InGaZnO4 in the amorphous phase, O atom (bonded to 1 Ga and 3 Zn; 3.39 Å from the defect) at interstitial H (charge -1; as H on metal; nearest metals Zn at 1.7 Å, In at 1.9 Å, Zn at 2.7 Å, In at 2.9 Å and Ga at 3.3 Å) by HSE06 on r²SCAN geometries (remark: such values missed their lab check; a learned potential made the glass; usually not the lowest form at this charge; includes a lasting rearrangement of the glass) => ¹⁷O quadrupole coupling C_Q (eQV_zz/h) -2.72 MHz